DFT results

- rhombohedral B2NP (R3m): revPBE formation energy -0.18 eV/atom
- ZrHf3O8 (C222): PBEsol (remark: doubtful) formation energy -3.62 eV/atom
- monoclinic HfVMoSi6 (P2): WC (remark: doubtful: it includes the strain energy of another functional's geometry) formation energy -0.51 eV/atom
- W2IrPt (Pmm2): WC (remark: doubtful: it includes the strain energy of another functional's geometry) formation energy -0.30 eV/atom
- rhombohedral LaYSc2O6 (R32): PBE formation energy -3.49 eV/atom
- FePS4, two-dimensional crystal: LDA formation energy -0.53 eV/atom
- rhombohedral VTaNb2N4 (R-3m): LDA (remark: doubtful: it includes the strain energy of another functional's geometry) formation energy -1.60 eV/atom
- Cd5S2Se2Te (R-3m): PW91 (remark: doubtful: it includes the strain energy of another functional's geometry) formation energy -0.51 eV/atom
- rhombohedral Cr6PAs5 (R32): PBEsol formation energy -0.20 eV/atom
- tetragonal LuCdAlC2 (P-4m2): PBE formation energy 0.42 eV/atom
- monoclinic Sr3CdFe2O6 (C2/m): SCAN (remark: doubtful: it includes the strain energy of another functional's geometry) formation energy -2.20 eV/atom
- hexagonal WPb2 (P6222): PBE formation energy 1.09 eV/atom
- orthorhombic Cs2Sn2Cl3Br3 (Pmm2): PBEsol formation energy -1.43 eV/atom
- monoclinic Li3FeAs2O8 (C2/c): PBE+U formation energy -2.01 eV/atom
- W2GeSiO8 (Cmm2): PBEsol formation energy -1.97 eV/atom
- L12 Au3Ag (Pm-3m): LDA formation energy -0.05 eV/atom
- CdZnIn4O8 (F-43m): PBE (remark: doubtful: it includes the strain energy of another functional's geometry) formation energy -1.45 eV/atom
- Zn4Se3Te (Cm): PBEsol+D3(BJ) (remark: doubtful: it includes the strain energy of another functional's geometry) formation energy -0.51 eV/atom
- rhombohedral Li4Au2SiSn (R3m): revPBE formation energy -0.47 eV/atom
- tetragonal RbKMg2F6 (P4/mmm): LDA (remark: doubtful: it includes the strain energy of another functional's geometry) formation energy -3.51 eV/atom
- hexagonal RuCuZn4 (P6/mmm): SevenNet-0 (machine-learned potential) formation energy -0.09 eV/atom
- Zn7S4Se3 (R3m), R3m order with 29% unlike pairs: PET-OMat-S+D3(BJ) (machine-learned potential) formation energy -0.77 eV/atom
- monoclinic BaPS3 (P21/c): revPBE (remark: doubtful: it includes the strain energy of another functional's geometry) formation energy -1.11 eV/atom
- tetragonal LuPtIn2 (P4/mmm): PET-OMat-S (machine-learned potential) formation energy -0.56 eV/atom